DFT results

[LAK] Ga3N2As [R3]: calculated smallest direct gap = 0.256 eV
[evGW@r2SCAN] MgBe4SSe4 [R3m], +3% (10-10) biaxial strain: calculated smallest direct gap = 4.116 eV